Computed values

crystal & theory & E_a from the adsorbed reactant [eV] \\
\hline
the reaction CHCHC(O)CHCHCCH* → CHCHC(O)CHCHC* + CH* on Mo(110) & RPBE//rev-vdW-DF2 & 0.70 \\